DFT results

hydrolysis of the Si–N bond in the silicon nitride cluster model SiF3-NHSi(NH2)3 by water in aqueous solution, neat H₂O, associative path, 3 added explicit H₂O
functional: ωB97M-V/SMD//B3LYP-D4
remark: this method missed its lab check
ΔE_el(separated reactants → reactant complex): -41.0 kJ mol⁻¹
E_el(INT1, adduct) − E_el(separated reactants): -45.3 kJ mol⁻¹
electronic energy of the hydrogen-transfer transition state (TS2) referenced to the infinitely separated reactants: -42.3 kJ mol⁻¹
E_elec rel. to isolated reactants (2nd intermediate, adduct): -99.6 kJ mol⁻¹
relative electronic energy of TS3 (H transfer, separated reactants set to zero): -40.0 kJ mol⁻¹
third-intermediate (adduct) electronic energy relative to the reactants at infinite separation: -80.5 kJ mol⁻¹

NH4⁺-assisted hydrolysis of the Si-O bond in Si(OSiH3)3-OH, a cluster model of SiO2, in aqueous solution, 3 added explicit waters, c(etchant) = 1 mol/L, along the associative path
functional: ωB97M-V/SMD//B3LYP-D4
remark: this method missed its lab check
ΔE_el(separated reactants → reactant complex): -40.9 kJ mol⁻¹
electronic energy of the first transition state (Si–O bond formation with 2 hydrogen transfers) with respect to the isolated reactants: 15.2 kJ mol⁻¹
electronic energy of the adduct intermediate relative to the separated reactants: 2.0 kJ mol⁻¹
ΔE(TS2, Si–O cleavage + H transfer) vs. separated reactants: 9.2 kJ mol⁻¹
relative electronic energy of the product complex (separated reactants set to zero): -40.4 kJ mol⁻¹

B(OH)2-OSi(OH)3 + F⁻ reaction in water (B-O cleavage, borosilicate glass cluster model), 1 further explicit water, etchant at 1 mol/L, associative path
functional: ωB97M-V/SMD//B3LYP-D4
remark: this method missed its lab check; with so few waters the separated reactants lie too high, so the etchant seems too reactive
ΔE_el(separated reactants → reactant complex): -85.8 kJ mol⁻¹
relative electronic energy of TS1 (B–F bond forming, separated reactants = 0): -53.8 kJ mol⁻¹
electronic energy of the adduct intermediate relative to the separated reactants: -92.0 kJ mol⁻¹
ΔE(TS2, B–O cleavage) relative to separated reactants: -11.1 kJ mol⁻¹
relative electronic energy of the product complex (separated reactants set to zero): -89.8 kJ mol⁻¹

the aqueous cleavage of the Ti-O bond of Ti(OSiH3)2(OH)-OSiH3 (a cluster model of a silicate of Ti) by HF with H3O⁺, 3 further explicit waters, etchant at 1 mol/L, its parts already together, a path on which the metal first binds the new group
functional: ωB97M-V/SMD//B3LYP-D4
remark: this method missed its lab check; includes the metal's uptake of water; the metal may hold too few waters; forms with a further bridge, which can be much lower, were left out
ΔE_el(separated reactants → reactant complex): -100.1 kJ mol⁻¹
electronic energy change from the isolated reactants to the first TS (titanium–fluorine bond formation and hydrogen transfer): -73.4 kJ mol⁻¹
electronic energy ΔE of intermediate 1 (bond unbroken, new ligand other than H₂O on the metal centre) with respect to the free reactants: -118.3 kJ mol⁻¹
electronic energy of the hydrogen-transfer transition state (TS2) referenced to the infinitely separated reactants: -116.3 kJ mol⁻¹
second-intermediate electronic energy (bond not yet cleaved, incoming non-water group coordinated to the metal, zero at infinitely separated reactants): -127.1 kJ mol⁻¹
ΔE_el of the Ti–O bond-breaking transition state TS3 vs. separated reactants: -84.3 kJ mol⁻¹

hydrolysis of the Si–H bond of the silicon cluster model SiH(SiH3)(OH)-H in water, neat H₂O, associative path, 3 added explicit H₂O
functional: ωB97M-V/SMD//B3LYP-D4
remark: this method missed its lab check
ΔE_el(separated reactants → reactant complex): -28.5 kJ mol⁻¹
electronic energy of the first transition state (Si–O bond formation with 2 hydrogen transfers) with respect to the isolated reactants: 48.8 kJ mol⁻¹
electronic energy of the adduct intermediate relative to the separated reactants: 42.8 kJ mol⁻¹
electronic energy at the second saddle point (breaking Si···H bond, transfer of H) with the separated reactants taken as zero: 61.5 kJ mol⁻¹
relative electronic energy of the product complex (separated reactants set to zero): -87.9 kJ mol⁻¹

hydrolysis of the Si–O bond in the SiO2 cluster model SiF3-OSiH3 by H2O in aqueous solution, neat H₂O, associative path, 2 added explicit H₂O
functional: ωB97M-V/SMD//B3LYP-D4
remark: this method missed its lab check
ΔE_el(separated reactants → reactant complex): -25.9 kJ mol⁻¹
E_el(INT1, adduct) − E_el(separated reactants): -43.8 kJ mol⁻¹
electronic energy of the hydrogen-transfer transition state (TS2) referenced to the infinitely separated reactants: -30.4 kJ mol⁻¹
E_elec rel. to isolated reactants (2nd intermediate, adduct): -45.3 kJ mol⁻¹
relative electronic energy of TS3 (H transfer, separated reactants set to zero): -26.8 kJ mol⁻¹
third-intermediate (adduct) electronic energy relative to the reactants at infinite separation: -29.8 kJ mol⁻¹

wet-etch step cleaving the Ge-H bond of GeH2(SiH3)-H (SiGe cluster model) with OH⁻ and N(CH3)4⁺ in water, direct reaction with 1 M pre-associated etchant without forming an adduct, 3 extra explicit solvent waters
functional: ωB97M-V/SMD//B3LYP-D4
remark: this method missed its lab check
ΔE_el(separated reactants → reactant complex): -23.3 kJ mol⁻¹
electronic energy of intermediate IM (target bond cleaved, entering group bonded to the central atom) measured from the separated-reactant limit: 58.4 kJ mol⁻¹
electronic energy of the hydrogen-transfer transition state (TS2) referenced to the infinitely separated reactants: 65.1 kJ mol⁻¹
relative electronic energy of the product complex (separated reactants set to zero): -9.5 kJ mol⁻¹

aqueous oxidation of the Si-Ge bond of SiH2-Ge on an edge of a ten-atom cage cut from silicon and capped with H, as on a (100) face, with Si elsewhere (a cluster model of SiGe) by HO2⁻, 3 extra explicit H2O, [etchant] = 1 M, multistep oxidation pathway
functional: ωB97M-V/SMD//B3LYP-D4
remark: this method missed its lab check
ΔE_el(separated reactants → reactant complex): -27.3 kJ mol⁻¹
relative electronic energy of TS1 (Si–O bond forming, separated reactants = 0): -34.2 kJ mol⁻¹
electronic energy of the adduct intermediate relative to the separated reactants: -56.8 kJ mol⁻¹
ΔE_el of the second saddle point vs. separated reactants, Ge-O forms, Si-Ge breaks and O-O breaks: -11.8 kJ mol⁻¹
relative electronic energy of the product complex (separated reactants set to zero): -441.3 kJ mol⁻¹

Si–N bond cleavage in the silicon nitride cluster model Si(NHSiH3)(OH)2-NHSiH3 by F⁻ with NH4⁺ in aqueous solution, associative reaction path, 1 M etchant as a preformed complex, 3 added explicit waters
functional: ωB97M-V/SMD//B3LYP-D4
remark: this method missed its lab check
ΔE_el(separated reactants → reactant complex): -54.9 kJ mol⁻¹
relative electronic energy of TS1 (Si–F bond forming, separated reactants = 0): -37.8 kJ mol⁻¹
E_el(INT1, adduct) − E_el(separated reactants): -57.7 kJ mol⁻¹
electronic energy of the hydrogen-transfer transition state (TS2) referenced to the infinitely separated reactants: -24.2 kJ mol⁻¹
E_elec rel. to isolated reactants (2nd intermediate, adduct): -53.7 kJ mol⁻¹
ΔE_el of the Si–N bond-breaking transition state TS3 vs. separated reactants: -41.6 kJ mol⁻¹

scission of the Si–O bond of Si(C6H5)(OH)2-OSiH3, a cluster model of a low-κ film or a silane monolayer, by HF together with H3O⁺ in water, associative reaction path, 1 M etchant as a preformed complex, 3 added explicit waters
functional: ωB97M-V/SMD//B3LYP-D4
remark: this method missed its lab check
ΔE_el(separated reactants → reactant complex): -50.1 kJ mol⁻¹
electronic energy of the first transition state (Si–F bond formation with 2 hydrogen transfers) with respect to the isolated reactants: -13.3 kJ mol⁻¹
E_el(INT1, adduct) − E_el(separated reactants): -58.2 kJ mol⁻¹
electronic energy of the hydrogen-transfer transition state (TS2) referenced to the infinitely separated reactants: -25.3 kJ mol⁻¹
E_elec rel. to isolated reactants (2nd intermediate, adduct): -30.3 kJ mol⁻¹
relative electronic energy of TS3 (H transfer, separated reactants set to zero): -26.6 kJ mol⁻¹

Al–N bond breaking mediated by two HF in the AlN model compound Al(OH)2(H2O)-NHAl(OH)2(H2O) in water, 3 additional explicit water molecules, 1 M preassociated etchant, incoming ligand binds to the metal first
functional: ωB97M-V/SMD//B3LYP-D4
remark: this method missed its lab check; includes the metal's uptake of water; the metal may hold too few waters; forms with a further bridge, which can be much lower, were left out
ΔE_el(separated reactants → reactant complex): -133.5 kJ mol⁻¹
relative electronic energy of TS1 (Al–F bond forming, separated reactants = 0): -112.2 kJ mol⁻¹
electronic energy ΔE of intermediate 1 (bond unbroken, new ligand other than H₂O on the metal centre) with respect to the free reactants: -177.6 kJ mol⁻¹
electronic energy at the second saddle point (forming Al···F bond) with the separated reactants taken as zero: -147.6 kJ mol⁻¹
relative electronic energy of the product complex (separated reactants set to zero): -236.2 kJ mol⁻¹

Si–H bond of SiH(GeH3)2–H, a SiGe cluster model, cleaved by HF with H3O⁺ in water, direct reaction with 1 M pre-associated etchant without forming an adduct, 3 extra explicit solvent waters
functional: ωB97M-V/SMD//B3LYP-D4
remark: this method missed its lab check
ΔE_el(separated reactants → reactant complex): -24.3 kJ mol⁻¹
transition-state electronic energy relative to separated reactants, Si-F bond making, Si-H scission and 3 H transfers: 48.0 kJ mol⁻¹
relative electronic energy of the product complex (separated reactants set to zero): -72.3 kJ mol⁻¹

aqueous cleavage of the Si-O bond of Si(OH)3-OC(O)CH3 (a cluster model of deposited SiO2) by HF, 3 added explicit waters, c(etchant) = 1 mol/L, along the associative path
functional: ωB97M-V/SMD//B3LYP-D4
remark: this method missed its lab check
ΔE_el(separated reactants → reactant complex): -37.0 kJ mol⁻¹
electronic energy of the first transition state (Si–F bond formation with 2 hydrogen transfers) with respect to the isolated reactants: -17.3 kJ mol⁻¹
E_el(INT1, adduct) − E_el(separated reactants): -64.1 kJ mol⁻¹
electronic energy of the hydrogen-transfer transition state (TS2) referenced to the infinitely separated reactants: -48.6 kJ mol⁻¹
E_elec rel. to isolated reactants (2nd intermediate, adduct): -48.9 kJ mol⁻¹
E_el(TS3, Si–O breaking and H transfer) − E_el(separated reactants): -46.1 kJ mol⁻¹

aqueous SiF3-N(CH3)SiH3 + HF2⁻ reaction (Si–N cleavage, SiCN cluster model), 3 added explicit waters, c(etchant) = 1 mol/L, along the associative path
functional: ωB97M-V/SMD//B3LYP-D4
remark: this method missed its lab check
ΔE_el(separated reactants → reactant complex): -28.5 kJ mol⁻¹
relative electronic energy of TS1 (Si–F bond forming, separated reactants = 0): -29.5 kJ mol⁻¹
E_el(INT1, adduct) − E_el(separated reactants): -78.5 kJ mol⁻¹
electronic energy of the hydrogen-transfer transition state (TS2) referenced to the infinitely separated reactants: -62.5 kJ mol⁻¹
E_elec rel. to isolated reactants (2nd intermediate, adduct): -92.2 kJ mol⁻¹
electronic energy of the third transition state (formation of the Si–O bond) with respect to the isolated reactants: -88.4 kJ mol⁻¹

Si-Ge bond oxidation by H2O2 + HCl in water (SiGe, cluster model SiH(GeH3)(OH)-GeH3), multi-step oxidation pathway, 3 extra explicit waters, 1 mol L⁻¹ pre-associated etchant
functional: ωB97M-V/SMD//B3LYP-D4
remark: this method missed its lab check
ΔE_el(separated reactants → reactant complex): -42.6 kJ mol⁻¹
electronic energy change from the isolated reactants to the first TS (silicon–oxygen bond formation and hydrogen transfer): -5.1 kJ mol⁻¹
electronic energy of the adduct intermediate relative to the separated reactants: -13.1 kJ mol⁻¹
TS2 electronic energy relative to the reactant asymptote, concerted Ge-O formation, Si-Ge and O-O cleavage with H transfer: 37.0 kJ mol⁻¹
relative electronic energy of the product complex (separated reactants set to zero): -514.8 kJ mol⁻¹

hydrolysis of SiH(GeH3)2–OH (a cluster mimicking SiGe) at the Si–O bond promoted by H3PO4(aq), 3 added explicit waters, c(etchant) = 1 mol/L, along the associative path
functional: ωB97M-V/SMD//B3LYP-D4
remark: this method missed its lab check
ΔE_el(separated reactants → reactant complex): -42.9 kJ mol⁻¹
electronic energy of the first transition state (Si–O bond formation with 2 hydrogen transfers) with respect to the isolated reactants: 8.5 kJ mol⁻¹
electronic energy of the adduct intermediate relative to the separated reactants: -2.4 kJ mol⁻¹
ΔE(TS2, Si–O cleavage + H transfer) vs. separated reactants: -0.8 kJ mol⁻¹
relative electronic energy of the product complex (separated reactants set to zero): -41.7 kJ mol⁻¹

SnF3-NHSn(OH)3 + H3O⁺ acid hydrolysis reaction (aq, Sn–N cleavage, cluster model of oxidized Sn nitride surface), hydrolysis reaction, 3 additional explicit waters, etchant concentration 1 mol/L
functional: ωB97M-V/SMD//B3LYP-D4
remark: this method missed its lab check; includes the metal's uptake of water; the metal may hold too few waters; forms with a further bridge, which can be much lower, were left out
ΔE_el(separated reactants → reactant complex): -266.3 kJ mol⁻¹
electronic energy of the transition state relative to the separated reactants (Sn-N breaks and H transfer): -175.4 kJ/mol
relative electronic energy of the product complex (separated reactants set to zero): -275.5 kJ mol⁻¹

the aqueous cleavage of the Sc-N bond of Sc(OH)F(H2O)-NHSc(OH)2(H2O) (a cluster model of ScN) by water, 3 further explicit waters, in pure water, hydrolysis
functional: ωB97M-V/SMD//B3LYP-D4
remark: this method missed its lab check; includes the metal's uptake of water; the metal may hold too few waters; forms with a further bridge, which can be much lower, were left out
ΔE_el(separated reactants → reactant complex): -135.5 kJ mol⁻¹
electronic energy of the transition state relative to the separated reactants (Sc-N breaks and H transfer): -92.5 kJ/mol
relative electronic energy of the product complex (separated reactants set to zero): -192.6 kJ mol⁻¹

the aqueous cleavage of the Si-H bond of Si(OH)3-H by water (helped by H3PO4), 3 further explicit waters, etchant at 1 mol/L, associative path
functional: ωB97M-V/SMD//B3LYP-D4
remark: this method missed its lab check
ΔE_el(separated reactants → reactant complex): -40.1 kJ mol⁻¹
relative electronic energy of TS1 (Si–O bond forming, separated reactants = 0): -0.8 kJ mol⁻¹
electronic energy of the adduct intermediate relative to the separated reactants: -8.0 kJ mol⁻¹
electronic energy of the second transition state relative to the separated reactants (Si-H breaks and 4 H transfers): 56.2 kJ/mol
relative electronic energy of the product complex (separated reactants set to zero): -97.6 kJ mol⁻¹

the aqueous cleavage of the Ga-As bond of Ga(OH)2(H2O)-AsH2 (a cluster model of GaAs) by HF, no further explicit waters, etchant at 1 mol/L, a path on which the metal first binds the new group
functional: ωB97M-V/SMD//B3LYP-D4
remark: this method missed its lab check; includes the metal's uptake of water; the metal may hold too few waters
ΔE_el(separated reactants → reactant complex): -55.0 kJ mol⁻¹
electronic energy of the first transition state relative to the separated reactants (Ga-F forms, Ga-O breaks and H transfer): -21.1 kJ/mol
electronic energy ΔE of intermediate 1 (bond unbroken, new ligand other than H₂O on the metal centre) with respect to the free reactants: -86.3 kJ mol⁻¹
electronic energy of the transition state involving 2 hydrogen transfers (TS2) referenced to the infinitely separated reactants: 15.3 kJ mol⁻¹
second-intermediate electronic energy (bond not yet cleaved, incoming non-water group coordinated to the metal, zero at infinitely separated reactants): -49.7 kJ mol⁻¹
relative electronic energy of the product complex (separated reactants set to zero): -54.4 kJ mol⁻¹

aqueous-phase scission of the germanium–silicon bond in GeH2(SiH3)-SiH3 (a molecular model for SiGe) by HF, with 1 more explicit water and 1 M etchant, direct path bypassing any adduct
functional: ωB97M-V/SMD//B3LYP-D4
remark: this method missed its lab check
ΔE_el(separated reactants → reactant complex): -11.9 kJ mol⁻¹
electronic energy of the first transition state relative to the separated reactants (Ge-F forms, Ge-Si breaks and H transfer): 200.2 kJ/mol
electronic energy of intermediate IM (target bond cleaved, entering group bonded to the central atom) measured from the separated-reactant limit: 182.5 kJ mol⁻¹
electronic energy of the hydrogen-transfer transition state (TS2) referenced to the infinitely separated reactants: 190.8 kJ mol⁻¹
relative electronic energy of the product complex (separated reactants set to zero): -21.4 kJ mol⁻¹

oxidation of the Ge–Si bond in SiGe (modeled as a GeH(SiH3)(OH)-SiH3 cluster) by H2O2 together with F⁻ in aqueous solution, multi-step oxidation pathway, 3 extra explicit waters, 1 mol L⁻¹ pre-associated etchant
functional: ωB97M-V/SMD//B3LYP-D4
remark: this method missed its lab check
ΔE_el(separated reactants → reactant complex): -42.9 kJ mol⁻¹
electronic energy change from the isolated reactants to the first TS (silicon–oxygen bond formation and hydrogen transfer): 11.0 kJ mol⁻¹
electronic energy of the first intermediate relative to the separated reactants (with the bond whole): 1.5 kJ/mol
electronic energy of the transition state involving 2 hydrogen transfers (TS2) referenced to the infinitely separated reactants: 24.2 kJ mol⁻¹
electronic energy of the second intermediate relative to the separated reactants (with the bond whole): 0.4 kJ/mol
electronic energy of the third transition state relative to the separated reactants (Ge-O forms, Ge-Si breaks, O-O breaks and 2 H transfers): 40.7 kJ/mol

oxidation of the Si–H bond in the silicon cluster model SiH2(SiH3)–H by aqueous H2SO5, 3 extra waters included explicitly, relative to the preassociated etchant at 1 M, single-step oxidation path
functional: ωB97M-V/SMD//B3LYP-D4
remark: this method missed its lab check
ΔE_el(separated reactants → reactant complex): -14.7 kJ mol⁻¹
relative electronic energy of the product complex (separated reactants set to zero): -460.1 kJ mol⁻¹

rupture of the Si–N bond of Si(NH2)2F-N(SiH3)2 (a molecular model of silicon nitride) by the OH⁻ anion together with the N(CH3)4⁺ cation in water, associative reaction path, 1 M etchant as a preformed complex, 3 added explicit waters
functional: ωB97M-V/SMD//B3LYP-D4
remark: this method missed its lab check
ΔE_el(separated reactants → reactant complex): -41.0 kJ mol⁻¹
electronic energy change from the isolated reactants to the first TS (silicon–oxygen bond formation and hydrogen transfer): -30.1 kJ mol⁻¹
electronic energy of the adduct intermediate relative to the separated reactants: -105.5 kJ mol⁻¹
ΔE(TS2, Si–N cleavage + H transfer) vs. separated reactants: -42.6 kJ mol⁻¹
relative electronic energy of the product complex (separated reactants set to zero): -106.2 kJ mol⁻¹